gaseous NiOCl, name: chlorooxonickel by binary-encounter-Bethe (BEB) theory on Hartree-Fock orbitals with an ωB97M-V threshold (remark: not checked against measurements; its ionization threshold is unsure; Hartree-Fock's electronic state may differ from DFT's) → Maxwellian EII rate coefficient at kT_e = 2 eV 1.2e-16 m³/s, Maxwellian EII rate coefficient at kT_e = 3 eV 1.1e-15 m³/s, Maxwellian EII rate coefficient at kT_e = 5 eV 8.3e-15 m³/s, Maxwellian EII rate coefficient at kT_e = 10 eV 4.6e-14 m³/s
gaseous GeBr4, name: germanium tetrabromide by binary-encounter-Bethe (BEB) theory on Hartree-Fock orbitals with an ωB97M-V threshold (remark: not checked against measurements) → Maxwellian EII rate coefficient at kT_e = 2 eV 4.4e-16 m³/s, Maxwellian EII rate coefficient at kT_e = 3 eV 4e-15 m³/s, Maxwellian EII rate coefficient at kT_e = 5 eV 2.8e-14 m³/s, Maxwellian EII rate coefficient at kT_e = 10 eV 1.4e-13 m³/s